Calculated properties

r2SCAN gives Er on Ga's site in α-Ga2O3 (R-3c) a shortest Er–O bond length, q = 0 of 2.10 Å and a magnitude of the Er displacement from its lattice site for defect charge 0 of 0.16 Å.